Simulation summary

We ran r2SCAN on an O atom (bonded to 2 In, 1 Ga and 1 Zn; 2.53 Å from the defect) at an O vacancy (charge 0; the missing O was bonded to 1 In, 1 Ga and 2 Zn; nearest metals In at 1.5 Å, Ga at 1.8 Å, Zn at 2.2 Å, Zn at 2.7 Å and Ga at 3.5 Å) in melt-quenched amorphous InGaZnO$_{4}$ (quench rate 3 K/ps) (remark: not checked against measurements; a learned potential made the glass; includes a lasting rearrangement of the glass; with the core hole its sign may differ) and found that its initial-state O 1s core-level binding energy shift relative to the O average in the defect-free film is -0.33 eV and its initial-state ΔBE(O 1s) vs. the same atom without the defect is 0.11 eV.